We ran PET-OMat-S (machine-learned potential) on Mg₄In₃Cd (P4/mmm) (remark: doubtful: it relaxed to a cell whose proportions differ from the given one's by over 8%) and found that its G_VRH is 10.91 GPa, its VRH-averaged elastic modulus E is 30.03 GPa, its C11 is 50.06 GPa, its C12 is 32.92 GPa, its C13 is 35.57 GPa and its C33 is 56.86 GPa.
When Ta4TiAl3 (Fmmm) is calculated with SevenNet-l3i5 (machine-learned potential), the G_VRH is 31.48 GPa, the VRH-averaged elastic modulus E is 88.68 GPa, the Poisson's ratio (Hill) is 0.408, the longitudinal sound speed in the polycrystalline material is 4.434 km/s, the shear sound speed (polycrystalline) is 1.745 km/s and the Debye temperature derived from elastic moduli is 228.4 K.
We ran PET-OMat-S (machine-learned potential) on LaYBi₂ (P4/mmm) and found that its G_VRH is 23.69 GPa, its VRH-averaged elastic modulus E is 61.00 GPa, its C11 is 78.77 GPa, its C12 is 50.29 GPa, its C13 is 14.20 GPa and its C33 is 116.2 GPa.
When Zn₅Hg₂Se₇ (R3m) is calculated with PET-OMat-S (machine-learned potential), the G_VRH is 21.98 GPa, the VRH-averaged elastic modulus E is 57.54 GPa, the C11 is 81.93 GPa, the C12 is 33.62 GPa, the C13 is 31.24 GPa and the C33 is 95.87 GPa.
We ran PET-OMat-S+D3(BJ) (machine-learned potential) on Ba₄BiI₅ (Immm) and found that its G_VRH is 9.31 GPa, its VRH-averaged elastic modulus E is 23.80 GPa, its Poisson's ratio (Hill) is 0.278, its longitudinal sound speed in the polycrystalline material is 2.514 km/s, its shear sound speed (polycrystalline) is 1.395 km/s and its Debye temperature derived from elastic moduli is 127.0 K.
We ran SevenNet-l3i5 (machine-learned potential) on Zr₆PtSe₂ (P-62m) and found that its G_VRH is 37.74 GPa, its VRH-averaged elastic modulus E is 102.6 GPa, its C11 is 166.5 GPa, its C12 is 98.88 GPa, its C13 is 104.4 GPa and its C33 is 148.6 GPa.
When Ta4Mo3 (R3m) is calculated with PET-OMAD-S (machine-learned potential), the G_VRH is 59.62 GPa, the VRH-averaged elastic modulus E is 163.5 GPa, the total energy with respect to the C2/m structure is 60.97 meV per atom, the Poisson's ratio (Hill) is 0.371, the longitudinal sound speed in the polycrystalline material is 4.478 km/s and the shear sound speed (polycrystalline) is 2.026 km/s.
We ran MACE-MPA-0 (machine-learned potential) on Sc₂SnO (P6₃/mmc) and found that its G_VRH is 53.33 GPa, its VRH-averaged elastic modulus E is 134.2 GPa, its C11 is 172.4 GPa, its C12 is 67.47 GPa, its C13 is 55.67 GPa and its C33 is 139.2 GPa.
We ran DFT (LDA) on Hf₅Mn₄Fe (P4/mmm) (remark: doubtful) and found that its G_VRH is 75.57 GPa, its VRH-averaged elastic modulus E is 200.6 GPa, its C11 is 346.6 GPa, its C12 is 114.1 GPa, its C13 is 118.0 GPa and its C33 is 349.9 GPa.
When magnesium molybdate (C2/c) is calculated with rVV10, the G_VRH is 40.66 GPa, the VRH-averaged elastic modulus E is 99.22 GPa and the Poisson's ratio (Hill) is 0.220.
We ran MACE-MPA-0 (machine-learned potential) on ordered ZrSiTe₀.₅Se₀.₂₅S₀.₂₅ (Aem2) (remark: doubtful: it relaxed to a cell whose proportions differ from the given one's by over 8%) and found that its G_VRH is 46.21 GPa, its VRH-averaged elastic modulus E is 113.6 GPa, its max. Γ phonon freq. (computed cell) is 292.2 cm^-1, its ΔE vs. I4mm order is -0.958 meV per atom, its Poisson's ratio (Hill) is 0.230 and its longitudinal sound speed in the polycrystalline material is 4.856 km/s.
When Ti₂Al₃Co₃ (R-3m) (lattice fixed to that of Ti₂Al₃Pt₃) is calculated with DFT-PBEsol, the G_VRH is 53.96 GPa, the VRH-averaged elastic modulus E is 127.7 GPa, the C11 is 165.8 GPa, the C12 is 31.69 GPa, the C13 is 28.65 GPa and the C33 is 107.6 GPa.
When K5AgAs2 (R-3m) is calculated with PET-OMat-S+D3(BJ) (machine-learned potential), the G_VRH is 9.10 GPa, the VRH-averaged elastic modulus E is 23.72 GPa, the C11 is 36.72 GPa, the C12 is 17.10 GPa, the C13 is 5.69 GPa and the C33 is 49.97 GPa.
We ran PET-OMAD-S (machine-learned potential) on La₃RuPb (Pm-3m) (lattice fixed to that of La₃RuSn) and found that its G_VRH is 15.74 GPa, its VRH-averaged elastic modulus E is 42.99 GPa, its C11 is 87.61 GPa, its C12 is 36.10 GPa, its C44 is 11.19 GPa and its Poisson's ratio (Hill) is 0.365.
We ran MACE-MPA-0 (machine-learned potential) on Be3Zn3SeTe5 (P3m1) and found that its G_VRH is 26.55 GPa, its VRH-averaged elastic modulus E is 68.72 GPa, its C11 is 92.90 GPa, its C12 is 40.59 GPa, its C13 is 28.76 GPa and its C33 is 119.5 GPa.
We ran PET-OMat-S (machine-learned potential) on MnFe₂PtCo₂ (Cmmm) and found that its G_VRH is 58.53 GPa, its VRH-averaged elastic modulus E is 158.4 GPa, its Poisson's ratio (Hill) is 0.353, its longitudinal sound speed in the polycrystalline material is 4.974 km/s, its shear sound speed (polycrystalline) is 2.371 km/s and its Debye temperature derived from elastic moduli is 339.9 K.
We ran PET-OMat-S (machine-learned potential) on IrAsS (Pmn21) and found that its G_VRH is 94.77 GPa, its VRH-averaged elastic modulus E is 234.8 GPa, its Poisson's ratio (Hill) is 0.239, its longitudinal sound speed in the polycrystalline material is 5.374 km/s, its shear sound speed (polycrystalline) is 3.148 km/s and its Debye temperature derived from elastic moduli is 401.6 K.
When In₄Al₂Sb₃As₃ (P-4m2) (lattice fixed to that of In₄Ga₂Sb₃As₃) is calculated with DFT (r2SCAN), the G_VRH is 28.53 GPa, the VRH-averaged elastic modulus E is 72.86 GPa, the C11 is 98.67 GPa, the C12 is 23.71 GPa and the C13 is 41.17 GPa.
We ran MACE-MPA-0 (machine-learned potential) on Ba₂SrAlO (P4/mmm) (lattice fixed to that of Ba₂SrInO) and found that its G_VRH is 22.30 GPa, its VRH-averaged elastic modulus E is 54.15 GPa, its C11 is 57.32 GPa, its C12 is 13.56 GPa, its C13 is 20.64 GPa and its C33 is 60.73 GPa.
When Hf₄Ru₅Li (P4/mmm) is calculated with DFT-PBEsol, the G_VRH is 77.24 GPa, the VRH-averaged elastic modulus E is 203.7 GPa, the C11 is 337.9 GPa, the C12 is 120.0 GPa, the C13 is 108.6 GPa and the C33 is 330.7 GPa.
When Ag₃Cd₂PO₆ (C2/m) is calculated with DFT-PBEsol, the G_VRH is 32.44 GPa, the VRH-averaged elastic modulus E is 89.72 GPa, the Poisson's ratio (Hill) is 0.383, the longitudinal sound speed in the polycrystalline material is 4.912 km/s and the shear sound speed (polycrystalline) is 2.141 km/s.
We ran SevenNet-l3i5+D3(BJ) (machine-learned potential) on CuAlTiSe₄ (I-4) and found that its G_VRH is 16.37 GPa, its VRH-averaged elastic modulus E is 43.68 GPa, its C11 is 53.93 GPa, its C12 is 33.65 GPa, its C13 is 39.98 GPa and its C33 is 64.51 GPa.
When lithium hexafluorohafnate (P-31m) is calculated with WC, the G_VRH is 40.04 GPa, the VRH-averaged elastic modulus E is 98.88 GPa, the C11 is 104.5 GPa, the C12 is 29.93 GPa and the C13 is 44.20 GPa.
We ran PET-OMat-S (machine-learned potential) on Ti₅Mo₄Ni (P4/mmm) and found that its G_VRH is 15.91 GPa, its VRH-averaged elastic modulus E is 46.22 GPa, its C11 is 206.3 GPa, its C12 is 151.6 GPa, its C13 is 131.2 GPa and its C33 is 216.9 GPa.